{"compound": "the reaction Ru(acac)2(CO)2* → Ru(acac)2(CO)* + CO* on Ru(0001) precovered with 15.7 Zn per nm²", "system": "1.59 nm² cell, acac: acetylacetonate", "method": "rev-vdW-DF2", "Ru-C distance in the transition state (breaking bond) [Å]": 2.47, "magnitude of the transition state's imaginary frequency (rigid slab) [cm-1]": 125, "net Bader charge on the adsorbate in the transition state [e]": -0.79, "zero-point correction to the forward barrier [eV]": -0.09}